First-principles data

* amorphous Si₃N₄ bearing 4.3 NH₂ and 4.3 NH nm⁻² compared with amorphous SiO₂ bearing 4.1 OH nm⁻², initial uptake of MoCl5 after the inhibitor acetylacetone (enol) (100 Pa; a full layer wherever it stays), precursor partial pressure 10 Pa: transition-state theory on HSE06-D3(BJ)//r2SCAN+rVV10 (no better than guessing on published processes) (remark: r2SCAN+rVV10 missed its lab check on sticking probabilities; first steps on ideal surfaces, not a film's selectivity; one patch of a glass that a learned potential made; the limits are for a further step that takes 1 s or no time; the slab has a lower form; this approach missed its lab check on selectivity; uptake on Si3N4 may be too high; uptake on SiO2 may be too low) lower limit of the base-10 logarithm of the rate of uptake on Si₃N₄ relative to that on SiO₂ at 550 °C -35.0, upper estimate of the log10 relative uptake rate, Si₃N₄ versus SiO₂, at 550 °C -22.2